Simulation summary

Formula  Symmetry  Theory  Result
rhombohedral Ca-Mn-Ni compound Ca3Mn2Ni7  R3m  r2SCAN  magnetic moment per atom 0.84 Bohr magnetons per atom
Zr3Pd3Ga2Te  P3m1  r2SCAN  cell volume per atom 20.4 Å3/atom
triclinic Si2O3(OH)2·3H2O  P1  r2SCAN+rVV10  cell volume per atom 10.6 Å3/atom
TaMnP  Pnma  r2SCAN  formation energy -0.78 eV atom⁻¹
cubic Ca-Au-In compound Ca4Au3In  Im-3m  r2SCAN  magnetic moment per atom 0.00 Bohr magnetons per atom
LiLuMo2O8  I-4  r2SCAN  formation energy -2.59 eV atom⁻¹
Rb2AuSn  P-4m2  r2SCAN  magnetic moment per atom 0.00 Bohr magnetons per atom
hexagonal KCu4Te4 (potassium copper telluride)  P-6m2  r2SCAN  volumetric mass density 5.70 g/cm3; energy relative to competing phases 41 meV atom⁻¹; cohesive energy per atom 3.11 eV atom⁻¹; DOS at the Fermi level 0.24 per eV per atom